C6H4ClNO2 in P1 | PET-OMat-S+D3(BJ) (machine-learned potential) (remark: without LO-TO splitting) | top optical phonon 3163 cm-1
AlN₄Sc₂Y in Pmmm | PET-OMat-S (machine-learned potential) | volume 11.7 Å³/atom
AgTiZn₂ in Fm3̄m | r2SCAN meta-GGA | density 7.846 g/cm³ | mean distance to the nearest neighbour 2.700 Å | lattice constant a 6.236 Å | mean distance from the Ti site to its 8 nearest neighbours 2.700 Å
Ga₂GeIn₂Se₆Sn in Amm2, (001) biaxial strain, ε = +2.25% | CHGNet 0.3.0 (machine-learned potential) | energy relative to the unstrained cell 5.076 meV/atom | mean in-plane stress, positive in tension 1.282 GPa